{"formula": "tetragonal ordered Sn₀.₅Ge₀.₅", "sg": "I-4m2", "case": "+2% uniaxial deformation along [110]", "xc": "DFT (PBEsol)", "mean transverse normal strain [%]": -0.458}
{"formula": "trigonal Cd₄SSeTe₂", "sg": "P3m1", "case": "-1% uniaxial deformation along [0001]", "xc": "DFT (PBEsol)", "mean transverse normal strain [%]": 0.323}